DFT results

[r2SCAN+rVV10] polar orthorhombic (Pca21) HfO₂, (101) film, ε_xx = ε_yy = -3%, lowest unconstrained switching pathway found, 32 f.u. switched (remark: not checked against measurements; the path passes a structure below both polar states; the saddle is unconfirmed; its saddle is one of uniform reversal): activation barrier for ferroelectric switching = 32.2 meV per formula unit
[DFT (PBEsol)] Pca2₁ HfO₂ with Ce on 6.25% of cation sites, the dopants filling neighbouring cation planes one after another along b, zero stress, Hf₃₀Ce₂O₆₄ supercell, lowest-energy unconstrained polarization switching path found for 32 formula units (remark: not checked against measurements): activation barrier for ferroelectric switching = 59.9 meV per formula unit
[HSE06 on r2SCAN+rVV10 geometries] wurtzite-type ZnO with magnesium substituted on 75% of the cation sites, unstressed, one Mg₃₆Zn₁₂O₄₈ SQS, +P to −P along the lowest unconstrained path located, 48 f.u. switched (remark: not checked against measurements; the path passes a structure below both polar states; its saddle is one of uniform reversal): activation barrier for ferroelectric switching = 19.9 meV per formula unit
[DFT-LDA] HfO₂ (polar orthorhombic, No. 29) doped with Gd on 3.12% of cation sites and F on 1.56% of anion sites, no applied stress, Hf₃₁GdO₆₃F quasirandom supercell (one configuration), homogeneous reversal via polar-spacer layer interchange (remark: not checked against measurements; another path to the same state is lower): activation barrier for ferroelectric switching = 136.2 meV per formula unit
[r2SCAN+rVV10] wurtzite AlN with Zn on 25% of the cation sites and Ti on 25% of the cation sites, stress-free, one quasi-random Al24Zn12Ti12N48 cell, lowest unconstrained path found for polarization reversal in 48 formula units (remark: not checked against measurements; may be too low): activation barrier for ferroelectric switching = 77.6 meV per formula unit
[DFT (PBEsol)] polar orthorhombic Hf₀.₅Zr₀.₅O₂ (space group 29) with cation-site Ga at 6.25% and compensating O vacancies on 1.56% of the O sublattice, (001) film, equibiaxial strain 0%, one SQS realization (Hf₁₅Zr₁₅Ga₂O₆₃), lowest unconstrained path found for polarization switching in 32 f.u. (remark: not checked against measurements): activation barrier for ferroelectric switching = 27.8 meV per formula unit
[DFT (PBEsol)] Y-doped polar orthorhombic (Pca2_1) ZrO₂ with Y on 6.25% of cation sites, compensating vacancies on 1.56% and uncompensated vacancies on 1.56% of the O sites, σ = 0, Zr₃₀Y₂O₆₂ SQS (one configuration), homogeneous P reversal through P4_2/nmc (remark: not checked against measurements): activation barrier for ferroelectric switching = 36.8 meV per formula unit, total energy change on polarization reversal with the dopant configuration frozen = 19.9 meV per formula unit, spontaneous polarisation along c, taken as half the switched charge = 49.1 μC cm⁻²
[r2SCAN+rVV10] polar orthorhombic Hf₀.₅Zr₀.₅O₂ (space group 29) with a cation-site Si fraction of 6.25%, uniform switching through the tetragonal structure, (111) film, ε_biax = -1%, one quasirandom Hf₁₅Zr₁₅Si₂O₆₄ cell (remark: not checked against measurements; the path passes a structure below both polar states; the tetragonal structure is distorted): activation barrier for ferroelectric switching = 19.6 meV per formula unit
[HSE06 on r2SCAN+rVV10 geometries] polar orthorhombic Hf₀.₅Zr₀.₅O₂ (space group 29) with cation-site La at 6.25% and compensating O vacancies on 1.56% of the O sublattice, ε = 0% (biaxial), (001) film, Hf₁₅Zr₁₅La₂O₆₃ SQS supercell, uniform P reversal, spacer and polar layers trading places (remark: not checked against measurements; the band's highest image may be no saddle): activation barrier for ferroelectric switching = 49.4 meV per formula unit
[r2SCAN+rVV10] polar o-HfO₂ co-doped on the cation sublattice with Sc (12.5%) and Ta (12.5%), σ = 0, Hf₂₄Sc₄Ta₄O₆₄ SQS (one configuration), homogeneous P reversal through P4_2/nmc (remark: not checked against measurements; the tetragonal structure is distorted): activation barrier for ferroelectric switching = 83.6 meV per formula unit, total energy change on polarization reversal with the dopant configuration frozen = -0.6 meV per formula unit, spontaneous polarisation along c, taken as half the switched charge = 54.8 μC cm⁻²
[r2SCAN+rVV10] polar orthorhombic (Pca21) HfO2 with Ce on 12.5% of the cation sites, with the dopants filling adjacent cation planes in turn, normal to the polar phase's b axis, stress-free, Hf28Ce4O64 cell, uniform polarization reversal through the tetragonal structure (remark: not checked against measurements): activation barrier for ferroelectric switching = 57.4 meV per formula unit, total energy change on polarization reversal with the dopant configuration frozen = -0.2 meV per formula unit, spontaneous polarisation along c, taken as half the switched charge = 48.1 μC cm⁻²
[DFT-LDA] polar orthorhombic ZrO₂ (space group 29) with a cation-site Ce fraction of 9.38%, no applied stress, Zr₂₉Ce₃O₆₄ quasirandom supercell (one configuration), homogeneous reversal via polar-spacer layer interchange (remark: not checked against measurements): activation barrier for ferroelectric switching = 19.8 meV per formula unit, total energy change on polarization reversal with the dopant configuration frozen = 0.0 meV per formula unit, spontaneous polarisation along c, taken as half the switched charge = 50.8 μC cm⁻²
[r2SCAN+rVV10] polar orthorhombic ZrO₂ (space group 29) with cation-site Ca at 3.12% and compensating O vacancies on 1.56% of the O sublattice, (111) film, equibiaxial strain -1%, one SQS realization (Zr₃₁CaO₆₃), lowest unconstrained path found for polarization switching in 32 f.u. (remark: not checked against measurements): activation barrier for ferroelectric switching = 27.6 meV per formula unit
[r2SCAN+rVV10] ZrO₂ (polar orthorhombic, No. 29) doped with Y on 12.5% of cation sites and F on 6.25% of anion sites, no applied stress, one quasirandom Zr₂₈Y₄O₆₀F₄ supercell, single-domain homogeneous reversal, Pbcm-mediated, O crossing from one side of the cation planes to the other (remark: not checked against measurements): activation barrier for ferroelectric switching = 126.2 meV per formula unit, total energy change on polarization reversal with the dopant configuration frozen = 2.1 meV per formula unit, spontaneous polarisation along c, taken as half the switched charge = 63.2 μC cm⁻²
[r2SCAN meta-GGA] wz-GaN with Ge and compensating vacancies on 12.5% and 4.17% of the cation lattice sites, respectively, zero external stress, single Ga₄₀Ge₆N₄₈ SQS cell, concerted ferroelectric switching via layered hexagonal geometry (remark: not checked against measurements): activation barrier for ferroelectric switching = 429.8 meV per formula unit, total energy change on polarization reversal with the dopant configuration frozen = 8.6 meV per formula unit, spontaneous polarisation along c, taken as half the switched charge = 134.1 μC cm⁻²
[DFT (PBEsol)] wz-GaN:Zn,Ta with 8.33% Zn and 4.17% Ta as percentages of all cation sites, unstressed, one Ga₄₂Zn₄Ta₂N₄₈ SQS, +P to −P along the lowest unconstrained path located, 48 f.u. switched (remark: not checked against measurements): activation barrier for ferroelectric switching = 107.2 meV per formula unit
[HSE06 on r2SCAN+rVV10 geometries] Gd,Ce-codoped polar orthorhombic (Pca2_1) HfO₂ with Gd on 6.25% and Ce on 3.12% of the cation sites and compensating vacancies on 1.56% of the O sites, no applied stress, one quasirandom Hf₂₉Gd₂CeO₆₃ supercell, single-domain homogeneous reversal, Pbcm-mediated, O crossing from one side of the cation planes to the other (remark: not checked against measurements): activation barrier for ferroelectric switching = 182.8 meV per formula unit
[HSE06 on r2SCAN+rVV10 geometries] polar orthorhombic Hf₀.₅Zr₀.₅O₂ (space group 29) with cation-site Ca at 3.12% and compensating O vacancies on 1.56% of the O sublattice, (001) film, equibiaxial strain -2%, one SQS realization (Zr₁₆Hf₁₅CaO₆₃), lowest unconstrained path found for polarization switching in 32 f.u. (remark: not checked against measurements; the path passes a structure below both polar states): activation barrier for ferroelectric switching = 31.7 meV per formula unit
[DFT (PBEsol)] polar o-ZrO₂ co-doped on the cation sublattice with Gd (12.5%) and Ta (12.5%), no applied stress, Zr₂₄Gd₄Ta₄O₆₄ quasirandom supercell (one configuration), homogeneous reversal via polar-spacer layer interchange (remark: not checked against measurements): activation barrier for ferroelectric switching = 26.8 meV per formula unit, total energy change on polarization reversal with the dopant configuration frozen = -8.0 meV per formula unit, spontaneous polarisation along c, taken as half the switched charge = 52.7 μC cm⁻²
[r2SCAN meta-GGA] polar orthorhombic Hf₀.₅Zr₀.₅O₂ (space group 29) with a cation-site Ce fraction of 6.25%, uniform switching through the tetragonal structure, (111) film, ε_biax = +3%, one quasirandom Hf₁₅Zr₁₅Ce₂O₆₄ cell (remark: not checked against measurements; the tetragonal structure is no minimum here, so the path may pass by others): activation barrier for ferroelectric switching = 17.2 meV per formula unit, total energy change on polarization reversal with the dopant configuration frozen = -9.6 meV per formula unit, spontaneous polarisation along c, taken as half the switched charge = 37.0 μC cm⁻²
[r2SCAN+rVV10] polar orthorhombic ZrO₂ (space group 29) with a cation-site Ce fraction of 6.25%, (111) film, equibiaxial strain -1%, one SQS realization (Zr₃₀Ce₂O₆₄), lowest unconstrained path found for polarization switching in 32 f.u. (remark: not checked against measurements): activation barrier for ferroelectric switching = 26.8 meV per formula unit
[r2SCAN+rVV10] polar orthorhombic (Pca21) HfO2 with Gd on 3.12% of the cation sites and Ta on 3.12% of the cation sites, stress-free, one quasi-random Hf30GdTaO64 cell, lowest unconstrained path found for polarization reversal in 32 formula units (remark: not checked against measurements): activation barrier for ferroelectric switching = 58.6 meV per formula unit
[DFT (PBEsol)] polar orthorhombic (Pca21) ZrO2 with Si on 6.25% of the cation sites, with the dopants filling adjacent cation planes in turn, normal to the polar phase's c axis, stress-free, Zr30Si2O64 cell, uniform polarization reversal through the tetragonal structure (remark: not checked against measurements): activation barrier for ferroelectric switching = 5.3 meV per formula unit, total energy change on polarization reversal with the dopant configuration frozen = -20.7 meV per formula unit, spontaneous polarisation along c, taken as half the switched charge = 46.4 μC cm⁻²
[r2SCAN+rVV10] wurtzite-type AlN with lanthanum substituted on 8.33% of the cation sites, (0001) film, +3% biaxial strain, Al₄₄La₄N₄₈ SQS cell, homogeneous polarization switching via the h-BN-like structure (remark: not checked against measurements): activation barrier for ferroelectric switching = 265.0 meV per formula unit, total energy change on polarization reversal with the dopant configuration frozen = 1.0 meV per formula unit, spontaneous polarisation along c, taken as half the switched charge = 113.3 μC cm⁻²